Calculated properties

Task: estimate the r2SCAN+rVV10 shifted to the HSE06 gap result for C11H12N4O3S in P-1.
Answer: n(589 nm) at 42° from the a axis 1.58, RI at 589 nm (vibration direction 55° from b) 1.96 and RI at 589 nm (vibration direction 42° from b) 2.07

Task: estimate the r2SCAN shifted to the HSE06 gap+SOC result for Bi2Ba3 in P-3m1.
Answer: ordinary-ray index of refraction at a wavelength of 589 nm 3.43 and n_c(589 nm) 3.34

Q: What does r2SCAN+rVV10 shifted to the HSE06 gap give for C18H15Cl3N2Zn in P-1?
A: The RI at 589 nm (45° from the c axis) is 1.62, the RI at 589 nm (vibration direction 32° from b) is 1.98 and the n(589 nm) at 38° from the a axis is 2.20.

Q: What does r2SCAN+rVV10 shifted to the HSE06 gap give for C8H14CdCl2N6O2 in P-1?
A: The RI at 589 nm (44° from the c axis) is 1.66, the RI at 589 nm (vibration direction 30° from b) is 1.67 and the index of refraction along a at a wavelength of 589 nm is 1.82.

Q: What does r2SCAN+U shifted to the HSE06 gap give for GaCoF5 in C2/c?
A: The RI at 589 nm (11° from the c axis) is 1.49, the refractive index along the b axis at 589 nm is 1.50 and the n(589 nm) at 36° from the a axis is 1.51.

Task: estimate the r2SCAN+rVV10 shifted to the HSE06 gap result for BaTe2 in C2/m.
Answer: refractive index at 589 nm normal to the ab plane 2.58, refractive index along the b axis at 589 nm 2.62 and index of refraction along a at a wavelength of 589 nm 4.28

Q: What does r2SCAN+rVV10 shifted to the HSE06 gap give for C30H28Cl2N4O2Pt in P-1?
A: The RI at 589 nm (16° from the c axis) is 1.78, the n(589 nm) at 35° from the a axis is 1.81 and the RI at 589 nm (vibration direction 50° from b) is 2.01.

Q: What does r2SCAN+rVV10 shifted to the HSE06 gap give for NaSr2AcS4 in P2/m?
A: The n(589 nm) at 40° from the a axis is 2.19, the refractive index along the b axis at 589 nm is 2.21 and the RI at 589 nm (21° from the c axis) is 2.24.

Q: What does r2SCAN+U+rVV10 shifted to the HSE06 gap give for AuFe2CsBr8 in C2/m?
A: The refractive index at 589 nm for light polarized nearly perpendicular to the ab plane is 2.15, the n(589 nm) at 3° from the a axis is 2.28 and the refractive index along the b axis at 589 nm is 2.46.

Q: What does r2SCAN shifted to the HSE06 gap give for Re2P5 in P-1?
A: The RI at 589 nm (23° from the c axis) is 4.41, the n(589 nm) at 8° from the a axis is 4.60 and the RI at 589 nm (vibration direction 33° from b) is 4.64.

Task: estimate the r2SCAN+rVV10 shifted to the HSE06 gap result for HgCs3Br5 in Pnma.
Answer: index of refraction along a at a wavelength of 589 nm 1.81, refractive index along the b axis at 589 nm 1.85 and n_c(589 nm) 1.83

Q: What does r2SCAN+rVV10 shifted to the HSE06 gap give for C12H14O2 in P-1?
A: The RI at 589 nm (12° from the c axis) is 1.63, the n(589 nm) at 36° from the a axis is 1.67 and the RI at 589 nm (vibration direction 44° from b) is 1.79.